r2SCAN meta-GGA run on Sc3ZrZn4 (space group P4/mmm) finished: site-projected magnetic moment of Zr = 0.15 μ_B
r2SCAN meta-GGA run on Cu2 Sc3 Ti1 (space group P4mm) finished: site-projected magnetic moment of Ti = 0.86 μ_B
r2SCAN+rVV10 run on Bi2 Rh1 Y1 (space group P4/nmm) finished: site-projected magnetic moment of Rh = 0.40 μ_B
r2SCAN+U run on VO(SeO₃) (vanadyl selenite) (space group P2₁/c) finished: site-projected magnetic moment of V = 0.72 μ_B